Calculated properties

Hf2TaN4 (space group #12)
functional: r2SCAN meta-GGA
share of sunlight that a flat surface absorbs: 66 %
plasmonic quality −ε1/ε2 at 633 nm: 0.00
reflectance at 633 nm: 28 %
transmittance of daylight through a film 10 nm thick: 54 %

CaHfRh2 (space group #225)
functional: r2SCAN meta-GGA
share of sunlight that a flat surface absorbs: 40 %
plasmonic quality −ε1/ε2 at 633 nm: 0.46
reflectance at 633 nm: 56 %
transmittance of daylight through a film 10 nm thick: 41 %
contrast of the reflectance between polarisations at 633 nm: 0 points
ratio of the second-greatest to the greatest of the three principal plasma energies: 1

SrCaAl4 (space group #216)
functional: r2SCAN meta-GGA
share of sunlight that a flat surface absorbs: 34 %
plasmonic quality −ε1/ε2 at 633 nm: 0.43
reflectance at 633 nm: 59 %
transmittance of daylight through a film 10 nm thick: 29 %
contrast of the reflectance between polarisations at 633 nm: 0 points
ratio of the second-greatest to the greatest of the three principal plasma energies: 1

PdTl (space group #194)
functional: r2SCAN meta-GGA
share of sunlight that a flat surface absorbs: 28 %
plasmonic quality −ε1/ε2 at 633 nm: 1.04
reflectance at 633 nm: 69 %
transmittance of daylight through a film 10 nm thick: 36 %

NaLi5Sn2 (space group #160)
functional: r2SCAN meta-GGA
share of sunlight that a flat surface absorbs: 51 %
plasmonic quality −ε1/ε2 at 633 nm: 0.00
reflectance at 633 nm: 33 %
contrast of the reflectance between polarisations at 633 nm: 31 points
ratio of the second-greatest to the greatest of the three principal plasma energies: 0.80

SrAu2Al2 (space group #139)
functional: r2SCAN meta-GGA
share of sunlight that a flat surface absorbs: 32 %
plasmonic quality −ε1/ε2 at 633 nm: 0.56
reflectance at 633 nm: 63 %
transmittance of daylight through a film 10 nm thick: 25 %
contrast of the reflectance between polarisations at 633 nm: 18 points
ratio of the second-greatest to the greatest of the three principal plasma energies: 1

SrCdBi2 (space group #139)
functional: r2SCAN meta-GGA
share of sunlight that a flat surface absorbs: 49 %
plasmonic quality −ε1/ε2 at 532 nm: 0.00
reflectance at 532 nm: 47 %
transmittance of daylight through a film 10 nm thick: 25 %
contrast of the reflectance between polarisations at 532 nm: 6 points

LiRh2P2 (space group #139)
functional: r2SCAN meta-GGA
share of sunlight that a flat surface absorbs: 48 %
plasmonic quality −ε1/ε2 at 633 nm: 0.00
reflectance at 633 nm: 45 %